crystal & case & method & remark & result \\
\hline
oxidation of the Si–H bond in Si(OH)F$_{2}$-H by peracetic acid in aqueous solution & 3 additional explicit water molecules, 1 M etchant, stepwise oxidation & LC-ωPBE-D3(BJ)/SMD//B3LYP-D4 & this method missed its lab check & Gibbs energy of the fourth transition state relative to the separated reactants (H-O forms, Si-H breaks and O-O breaks, 25 °C) 101.8 kJ/mol; Gibbs energy of the product complex relative to the separated reactants (25 °C) -438.9 kJ/mol \\
the aqueous cleavage of the Si-O bond of SiF2-O in the ring SiF2O(SiH2O)3 (a cluster model of SiO2) by F⁻ & 3 further explicit waters, etchant at 1 mol/L, associative path & ωB97M-V/SMD//B3LYP-D4 & this method missed its lab check & Gibbs energy of the fourth transition state relative to the separated reactants (Si-O breaks, 25 °C) 18.0 kJ/mol; Gibbs energy of the product complex relative to the separated reactants (25 °C) -9.1 kJ/mol \\
cleavage of the Si–O bond in SiF$_{3}$-OSi(CH$_{3}$)$_{3}$ (a model cluster for a silylated oxide or low-k dielectric) by aqueous OH⁻ & 3 extra explicit H2O, [etchant] = 1 M, associative pathway & r2SCAN-D4/SMD//B3LYP-D4 & this method missed its lab check; in ωB97M-V/SMD it lies below a neighboring minimum, so is no barrier from that side & Gibbs energy of the fourth transition state relative to the separated reactants (Si-O breaks, 25 °C) -13.0 kJ/mol \\
aqueous-phase acidic hydrolysis of the silicon–nitrogen bond by H$_{3}$O⁺ in silicon nitride modeled as the Si(NH$_{2}$)F$_{2}$-NHSiH$_{3}$ cluster & 3 extra explicit H2O, [etchant] = 1 M, associative pathway & PBE0-D3(BJ)/SMD//B3LYP-D4 & this method missed its lab check & Gibbs energy of the fourth transition state relative to the separated reactants (Si-O forms, 25 °C) -8.6 kJ/mol; Gibbs energy of the fourth intermediate relative to the separated reactants (adduct, 25 °C) -42.9 kJ/mol; Gibbs energy of the fifth transition state relative to the separated reactants (Si-N breaks and H transfer, 25 °C) -1.3 kJ/mol; Gibbs energy of the product complex relative to the separated reactants (25 °C) -75.1 kJ/mol \\
HF-induced splitting of SiF$_{3}$-OSiH$_{3}$ (SiO$_{2}$ model cluster) at its Si–O bond under aqueous conditions & 3 extra explicit H2O, [etchant] = 1 M, associative pathway & DLPNO-CCSD(T)/CBS//B3LYP-D4 plus ωB97M-V/SMD solvation & this method missed its lab check & Gibbs energy of the fourth transition state relative to the separated reactants (Si-O breaks and H transfer, 25 °C) 38.1 kJ/mol; Gibbs energy of the product complex relative to the separated reactants (25 °C) 5.6 kJ/mol \\
Mo–O bond-breaking reaction with two HF in aqueous etching of MoO$_{3}$, modeled by the MoO$_{2}$(OH)-OMoO$_{2}$OH cluster & 3 additional explicit water molecules, 1 M preassociated etchant, incoming ligand binds to the metal first & PBE0-D3(BJ)/SMD//B3LYP-D4 & this method missed its lab check; in ωB97M-V/SMD it lies below a neighboring minimum, so is no barrier from that side; includes the metal's uptake of water; the metal may hold too few waters; forms with a further bridge, which can be much lower, were left out & Gibbs energy of the fourth transition state relative to the separated reactants (Mo-O breaks, 25 °C) 13.8 kJ/mol \\
rupture of the Si–N linkage upon OH⁻ attack on Si(NH$_{2}$)(OH)$_{2}$–NHSiH$_{3}$ (a molecular model of silicon nitride) in aqueous media & 3 extra explicit H2O, [etchant] = 1 M, associative pathway & PBE0-D3(BJ)/SMD//B3LYP-D4 & this method missed its lab check; in ωB97M-V/SMD it lies below a neighboring minimum, so is no barrier from that side & Gibbs energy of the fourth transition state relative to the separated reactants (H transfer, 25 °C) 37.2 kJ/mol; Gibbs energy of the fifth transition state relative to the separated reactants (Si-N breaks and H transfer, 25 °C) 41.8 kJ/mol \\
acid-promoted hydrolysis of the Si–C linkage in Si(OH)$_{3}$–CH$_{2}$SiH$_{3}$ (model compound for SiC or SiCO) with aqueous H$_{3}$O⁺ & dissociative reaction path, 1 M etchant, 3 added explicit waters & ωB97M-V/C-PCM//B3LYP-D4 & this method missed its lab check; no saddle was found, so a constrained structure stands in for it; probably too high, as the hydronium must stay beside the bond & Gibbs energy of the fourth transition state relative to the separated reactants (Si-O forms, 25 °C) 119.6 kJ/mol \\
reaction of H$_{2}$O$_{2}$ with VO(OH)$_{2}$–OVO(OH)$_{2}$ (model compound for V$_{2}$O$_{5}$) in water that cleaves the V–O linkage but not the reagent's O–O bond & plus 3 explicit H2O, etchant conc. 1 M, route beginning with attachment of the incoming group to the metal & r2SCAN-D4/SMD//B3LYP-D4 & this method missed its lab check; includes the metal's uptake of water; the metal may hold too few waters; forms with a further bridge, which can be much lower, were left out & Gibbs energy of the fourth transition state relative to the separated reactants (H transfer, 25 °C) -3.3 kJ/mol; Gibbs energy of the fourth intermediate relative to the separated reactants (with the bond whole and a new group other than water on the metal, 25 °C) -0.1 kJ/mol; Gibbs energy of the fifth transition state relative to the separated reactants (V-O breaks, 25 °C) 26.3 kJ/mol; Gibbs energy of the product complex relative to the separated reactants (25 °C) 1.5 kJ/mol \\
Si(OH)F$_{2}$-OSiH$_{3}$ + NH$_{4}$⁺/F⁻ (aqueous Si–O cleavage, SiO$_{2}$ cluster model) & associative route in 1 M pre-associated etchant with 3 extra explicit solvent waters & r2SCAN-D4/SMD//B3LYP-D4 & this method missed its lab check; the vibrations don't confirm a saddle & Gibbs energy of the fourth transition state relative to the separated reactants (Si-O breaks, 25 °C) 28.9 kJ/mol \\
SiF$_{3}$–CH$_{3}$ + H$_{3}$O⁺(aq) (Si–C acid hydrolysis, low-k OSG cluster model) & 3 extra explicit H2O, [etchant] = 1 M, associative pathway & ωB97M-V/C-PCM//B3LYP-D4 & this method missed its lab check; probably too high, as the hydronium must stay beside the bond & Gibbs energy of the fourth transition state relative to the separated reactants (Si-O forms, Si-C breaks and 3 H transfers, 25 °C) 198.5 kJ/mol; Gibbs energy of the product complex relative to the separated reactants (25 °C) -22.0 kJ/mol \\
rupture of the Si–N linkage upon OH⁻ attack on Si(OH)$_{2}$F–NHSiH$_{3}$ (a molecular model of silicon nitride) in aqueous media & 3 extra explicit H2O, [etchant] = 1 M, associative pathway & r2SCAN-D4/SMD//B3LYP-D4 & this method missed its lab check & Gibbs energy of the fourth transition state relative to the separated reactants (Si-N breaks, 25 °C) -3.3 kJ/mol; Gibbs energy of the product complex relative to the separated reactants (25 °C) -56.6 kJ/mol \\
aqueous-phase acidic hydrolysis of the silicon–nitrogen bond by H$_{3}$O⁺ in silicon nitride modeled as the Si(NH$_{2}$)$_{2}$F-NH$_{2}$ cluster & 3 extra explicit H2O, [etchant] = 1 M, associative pathway & LC-ωPBE-D3(BJ)/SMD//B3LYP-D4 & this method missed its lab check; the vibrations don't confirm a saddle & Gibbs energy of the fourth transition state relative to the separated reactants (Si-O forms, 25 °C) -41.4 kJ/mol \\
water attack on cluster-modeled SiO$_{2}$ (Si(OSiH$_{3}$)$_{2}$F-OSiH$_{3}$) with Si-O bond rupture in aqueous solution & extra explicit H2O: 3, medium: pure water, mechanism: associative & PBE0-D3(BJ)/SMD//B3LYP-D4 & this method missed its lab check & Gibbs energy of the fourth transition state relative to the separated reactants (Si-O breaks, 25 °C) 56.2 kJ/mol; Gibbs energy of the product complex relative to the separated reactants (25 °C) 24.1 kJ/mol \\
H$_{3}$PO$_{4}$-aided Si-N hydrolysis step in aqueous etching of hydrogen-rich nitride or polysilazane (cluster model SiH(NH$_{2}$)$_{2}$-NHSiH$_{3}$) & 3 extra explicit H2O, [etchant] = 1 M, associative pathway & r2SCAN-D4/SMD//B3LYP-D4 & this method missed its lab check; in ωB97M-V/SMD it lies below a neighboring minimum, so is no barrier from that side & Gibbs energy of the fourth transition state relative to the separated reactants (H transfer, 25 °C) -56.0 kJ/mol; Gibbs energy of the sixth transition state relative to the separated reactants (H transfer, 25 °C) -40.5 kJ/mol; Gibbs energy of the seventh transition state relative to the separated reactants (H transfer, 25 °C) -32.1 kJ/mol \\
Ge–N bond breaking by OH⁻(aq) in the Ge(OH)$_{3}$-NHGe(OH)$_{3}$ cluster model of an oxidized Ge nitride surface & 3 extra explicit H2O, [etchant] = 1 M, associative pathway & LC-ωPBE-D3(BJ)/SMD//B3LYP-D4 & this method missed its lab check; in ωB97M-V/SMD it lies below a neighboring minimum, so is no barrier from that side & Gibbs energy of the fourth transition state relative to the separated reactants (Ge-N breaks, 25 °C) 5.5 kJ/mol \\
the aqueous cleavage of the Si-Si bond of Si(SiH3)F2-SiH3 (a cluster model of silicon) by water (helped by ethylenediamine) & 3 further explicit waters, etchant at 1 mol/L, associative path & ωB97M-V/SMD//B3LYP-D4 & this method missed its lab check & Gibbs energy of the fourth transition state relative to the separated reactants (H transfer, 25 °C) -7.4 kJ/mol; Gibbs energy of the product complex relative to the separated reactants (25 °C) -148.3 kJ/mol \\
aqueous-phase F⁻-induced Si–O cleavage of the borosilicate glass model SiF$_{3}$–OB(OH)$_{2}$ & 3 extra explicit H2O, [etchant] = 1 M, associative pathway & ωB97M-V/SMD//B3LYP-D4 & this method missed its lab check & Gibbs energy of the fourth transition state relative to the separated reactants (Si-O breaks, 25 °C) -21.1 kJ/mol; Gibbs energy of the product complex relative to the separated reactants (25 °C) -41.5 kJ/mol \\
rupture of the Si–N linkage upon HF$_{2}$⁻ attack on Si(NH$_{2}$)(OH)$_{2}$–N(SiH$_{3}$)$_{2}$ (a molecular model of silicon nitride) in aqueous media & 3 extra explicit H2O, [etchant] = 1 M, associative pathway & ωB97M-V/SMD//B3LYP-D4 & this method missed its lab check & Gibbs energy of the fourth transition state relative to the separated reactants (Si-N breaks, 25 °C) 36.1 kJ/mol; Gibbs energy of the product complex relative to the separated reactants (25 °C) -50.3 kJ/mol \\
NH$_{3}$-mediated Ge–O cleavage of Ge(OH)$_{3}$-OSiH$_{3}$ in water (cluster model for the oxide of SiGe) & 3 extra explicit H2O, [etchant] = 1 M, associative pathway & ωB97M-V/SMD//B3LYP-D4 & this method missed its lab check; in ωB97M-V/SMD it lies below a neighboring minimum, so is no barrier from that side & Gibbs energy of the fourth transition state relative to the separated reactants (Ge-O breaks, 25 °C) 44.9 kJ/mol \\
the aqueous cleavage of the Si-N bond of SiF3-NHSiH3 (a cluster model of silicon nitride) by HF2⁻ with NH4⁺ & 3 further explicit waters, etchant at 1 mol/L, its parts already together, associative path & ωB97M-V/SMD//B3LYP-D4 & this method missed its lab check; no saddle was found, so a constrained structure stands in for it & Gibbs energy of the fourth transition state relative to the separated reactants (Si-N breaks, 25 °C) -51.8 kJ/mol \\
the aqueous cleavage of the Si-O bond of SiF3-OSiH3 (a cluster model of SiO2) by OH⁻ with N(CH3)4⁺ & 3 further explicit waters, etchant at 1 mol/L, its parts already together, associative path & ωB97M-V/C-PCM//B3LYP-D4 & this method missed its lab check & Gibbs energy of the fourth transition state relative to the separated reactants (Si-O breaks, 25 °C) -31.6 kJ/mol; Gibbs energy of the product complex relative to the separated reactants (25 °C) -86.5 kJ/mol \\
Si-N bond breaking in silicon nitride (modeled by the cluster Si(NHSiH$_{3}$)$_{2}$F-NHSiH$_{3}$) by an aqueous etchant of HF plus HCl & associative route in 1 M pre-associated etchant with 3 extra explicit solvent waters & ωB97M-V/SMD//B3LYP-D4 & this method missed its lab check; in ωB97M-V/SMD it lies below a neighboring minimum, so is no barrier from that side & Gibbs energy of the fourth transition state relative to the separated reactants (H transfer, 25 °C) -39.3 kJ/mol \\
breaking of the Si-O bond in a cluster model of SiO$_{2}$, SiF$_{3}$-OSiF$_{3}$, on reaction with HF$_{2}$⁻ in the aqueous phase & 3 extra explicit H2O, [etchant] = 1 M, associative pathway & PBE0-D3(BJ)/SMD//B3LYP-D4 & this method missed its lab check & Gibbs energy of the fourth transition state relative to the separated reactants (Si-F forms and H transfer, 25 °C) -20.2 kJ/mol; Gibbs energy of the fourth intermediate relative to the separated reactants (adduct, 25 °C) -47.8 kJ/mol; Gibbs energy of the fifth transition state relative to the separated reactants (Si-O breaks and H transfer, 25 °C) -36.4 kJ/mol; Gibbs energy of the product complex relative to the separated reactants (25 °C) -55.0 kJ/mol \\
the aqueous cleavage of the Ta-O bond of TaO(OH)2-OTaO(OH)2 (a cluster model of Ta2O5) by H2O2 (keeping its O-O bond) & 3 further explicit waters, etchant at 1 mol/L, a path on which the metal first binds the new group & LC-ωPBE-D3(BJ)/SMD//B3LYP-D4 & this method missed its lab check; includes the metal's uptake of water; the metal may hold too few waters; forms with a further bridge, which can be much lower, were left out & Gibbs energy of the fourth transition state relative to the separated reactants (2 H transfers, 25 °C) -53.6 kJ/mol; Gibbs energy of the fourth intermediate relative to the separated reactants (with the bond whole and a new group other than water on the metal, 25 °C) -95.5 kJ/mol; Gibbs energy of the fifth transition state relative to the separated reactants (Ta-O breaks, 25 °C) -41.2 kJ/mol; Gibbs energy of the product complex relative to the separated reactants (25 °C) -56.0 kJ/mol \\
the aqueous oxidation of the Ge-Si bond of Ge(SiH3)(OH)2-SiH3 (a cluster model of SiGe) by H2O2 with HF & 3 further explicit waters, etchant at 1 mol/L, its parts already together, multistep oxidation & LC-ωPBE-D3(BJ)/SMD//B3LYP-D4 & this method missed its lab check; no saddle was found, so a constrained structure stands in for it & Gibbs energy of the fourth transition state relative to the separated reactants (Si-O forms, 25 °C) 49.1 kJ/mol \\
rupture of the Si–N linkage upon HF$_{2}$⁻ attack on Si(NH$_{2}$)$_{2}$(OH)–N(SiH$_{3}$)$_{2}$ (a molecular model of silicon nitride) in aqueous media & 3 extra explicit H2O, [etchant] = 1 M, associative pathway & ωB97M-V/SMD//B3LYP-D4 & this method missed its lab check & Gibbs energy of the fourth transition state relative to the separated reactants (Si-N breaks, 25 °C) 39.2 kJ/mol; Gibbs energy of the product complex relative to the separated reactants (25 °C) -51.2 kJ/mol \\
the aqueous cleavage of the Si-N bond of SiF3-NHSiH3 (a cluster model of silicon nitride) by water (helped by H2SO4) & 3 further explicit waters, etchant at 1 mol/L, its parts already together, associative path & r2SCAN-D4/SMD//B3LYP-D4 & this method missed its lab check; in ωB97M-V/SMD it lies below a neighboring minimum, so is no barrier from that side & Gibbs energy of the fourth transition state relative to the separated reactants (2 H transfers, 25 °C) -22.8 kJ/mol \\
Si–O bond-breaking reaction in aqueous H$_{3}$PO$_{4}$ etching of As-doped oxide, modeled by the SiF$_{3}$-OAs(OH)$_{2}$ cluster & 3 extra explicit H2O, [etchant] = 1 M, associative pathway & ωB97M-V/SMD//B3LYP-D4 & this method missed its lab check & Gibbs energy of the fourth transition state relative to the separated reactants (Si-O breaks, 25 °C) 45.2 kJ/mol; Gibbs energy of the product complex relative to the separated reactants (25 °C) 29.0 kJ/mol \\
H$_{3}$PO$_{4}$-mediated Si–O bond hydrolysis in Si(OH)F$_{2}$–OSiH$_{3}$ (SiO$_{2}$ cluster model) in water & 3 extra explicit H2O, [etchant] = 1 M, associative pathway & ωB97M-V/C-PCM//B3LYP-D4 & this method missed its lab check & Gibbs energy of the fourth transition state relative to the separated reactants (Si-O breaks, 25 °C) 68.8 kJ/mol; Gibbs energy of the product complex relative to the separated reactants (25 °C) 49.0 kJ/mol \\
aqueous-phase acidic hydrolysis of the silicon–nitrogen bond by H$_{3}$O⁺ in silicon nitride modeled as the Si(NH$_{2}$)$_{2}$F-NHSiH$_{3}$ cluster & 6 extra explicit H2O, [etchant] = 1 M, associative pathway & ωB97M-V/C-PCM//B3LYP-D4 & this method missed its lab check & Gibbs energy of the fourth transition state relative to the separated reactants (Si-O forms, 25 °C) -31.9 kJ/mol; Gibbs energy of the fourth intermediate relative to the separated reactants (adduct, 25 °C) -58.0 kJ/mol; Gibbs energy of the fifth intermediate relative to the separated reactants (adduct, 25 °C) -24.5 kJ/mol; Gibbs energy of the sixth transition state relative to the separated reactants (2 H transfers, 25 °C) -18.4 kJ/mol; Gibbs energy of the sixth intermediate relative to the separated reactants (adduct, 25 °C) -93.3 kJ/mol; Gibbs energy of the seventh transition state relative to the separated reactants (Si-N breaks, 25 °C) -74.4 kJ/mol \\
rupture of the Si–N linkage upon OH⁻ attack on Si(NH$_{2}$)(OH)$_{2}$–N(SiH$_{3}$)$_{2}$ (a molecular model of silicon nitride) in aqueous media & 3 extra explicit H2O, [etchant] = 1 M, associative pathway & ωB97M-V/C-PCM//B3LYP-D4 & this method missed its lab check & Gibbs energy of the fourth transition state relative to the separated reactants (Si-N breaks, 25 °C) 46.4 kJ/mol; Gibbs energy of the product complex relative to the separated reactants (25 °C) -22.1 kJ/mol \\